{"formula": "zinc-blende GaAs", "sg": "F-43m", "case": "As on Ga's site next to Te on As's site, charge 0, spin 1/2, about C3v symmetry, nucleus: Te with 3 Ga at 2.63 Å, part of the defect, 3.43 Å from the atom with the most spin", "xc": "HSE06", "remark": "the isotropic part lacks core polarization; in a test radical the isotropic part was over 25% off the all-electron value", "smallest-magnitude principal value of the ¹²⁵Te hyperfine tensor [MHz]": -31.6, "¹²⁵Te hyperfine coupling, principal component of middle absolute value [MHz]": -31.6, "¹²⁵Te Azz (principal hyperfine value of largest magnitude) [MHz]": -70.0}